| compound | space group | case | theory | remark | E_vac − EF [eV] |
|---|---|---|---|---|---|
| As2AuPdSr | - | (100) thin film, thickness ≈ 9 Å, indices referred to the ordered cell, Cd substituted for the outermost Au | HISS+SOC | doubtful | 3.85 |
| Co4Ni3 | P63/m | (0001) face, film thickness 4.0 Å | DFT-r2SCAN | - | 4.93 |
| YAu3 | Pmmn | (001) surface, 5.1 Å film | DFT-PBEsol | - | 4.35 |
| Ge2Ru2Sr | I4/mmm | (100) face, film thickness 6.4 Å | TASK | - | 3.47 |